Calculated properties

1. Cl diffusion along the bcc-Mo Σ13 (431)[-111] symmetrical tilt grain boundary: DFT (r2SCAN) (remark: this method missed its lab check) migration energy of the Cl–vacancy pair on Mo sites along [-111] 1.90 eV, migration energy of the Cl–vacancy pair on Mo sites along [2-57] 2.16 eV, activation energy for migration of the Cl interstitial or interstitialcy along [-111] 0.80 eV, activation energy for migration of the Cl interstitial or interstitialcy along [2-57] 2.51 eV